rev-vdW-DF2 run on TS for O penetration into the Al/Ru-terminated RuAl(110) surface, O adlayer at 10.5 atoms nm⁻², 8 per cell, its weakest-bound atom between the most stable site no deeper than 2.15 Å and the most stable site 2.15–4.3 Å deep, other adatoms left on the surface finished: height of O above the clean surface's top atoms = -1.90 Å, distance from O to the nearest Al = 1.80 Å, distance from O to the nearest Ru = 2.02 Å, distance from O to the nearest other O of the layer = 3.75 Å, Bader charge of O = -1.32 e